DFT results

Task: estimate the r²SCAN result for cubic Ti3Zn2N (P4132).
Answer: formation enthalpy -0.84 eV per atom

Q: What does r²SCAN give for tetragonal Lu5Ni2Bi (I4/mcm)?
A: The formation enthalpy is -0.47 eV per atom.

Q: What does r²SCAN+rVV10 give for cubic RuPS (P213)?
A: The formation enthalpy is -0.48 eV per atom.

Q: What does HSEsol give for Sr2Sn (Pnma)?
A: The formation enthalpy is -0.72 eV per atom.